{"formula": "Y2NiPtGa4", "sg": "Amm2", "xc": "DFT (r2SCAN)", "states at the Fermi level per eV per atom of its element (Y 4d)": 0.58, "states at the Fermi level per eV per atom of its element (Ni 3d)": 0.34, "states at the Fermi level per eV per atom of its element (Pt 5d)": 0.17, "states at the Fermi level per eV per atom of its element (Ga 4s)": 0.023, "states at the Fermi level per eV per atom of its element (Ga 4p)": 0.24}